DFT results

Task: estimate the HSE06 on r2SCAN geometries result for an O atom (bonded to 3 In and 2 Zn; 3.99 Å from the defect) at interstitial H (charge +1; as a hydroxyl; nearest metals Zn at 2.5 Å, In at 2.6 Å, In at 2.6 Å, In at 2.7 Å and In at 3.1 Å) in amorphous oxide of In and Zn in the atomic ratio 1:1 (remark: such values missed their lab check; a learned potential made the glass; includes a lasting rearrangement of the glass).
Answer: ¹⁷O quadrupolar coupling constant C_Q 1.21 MHz

Task: estimate the LAK on r2SCAN geometries result for an O atom (bonded to 3 In and 1 Ga; 3.40 Å from the defect) at interstitial H (charge -1; as a hydroxyl; nearest metals In at 2.6 Å, In at 2.6 Å, In at 2.6 Å, Ga at 2.8 Å and In at 2.9 Å) in amorphous oxide of In and Ga in the atomic ratio 2:1 (remark: such values missed their lab check; a learned potential made the glass; it may ionize in a larger cell; metals trap two of the electrons, and in HSE06 such forms are almost never as stable as charge +1).
Answer: ¹⁷O quadrupolar coupling constant C_Q -1.81 MHz